Simulation summary

At the mBEEF level, YHfB4 (Immm) shows an enthalpy of formation of -0.8 eV/atom. At the DFT (r2SCAN) level, Cu2GaAlS4 (I-42m) shows a low-frequency dielectric constant of 9. According to PET-MAD-S 1.6 (machine-learned potential), Sn2CGe (P6_3mc) has an enthalpy of formation of 0.6 eV/atom. According to HSEsol+SOC, CoPSe (P2_13) has a theoretical bandgap energy of 1.7 eV.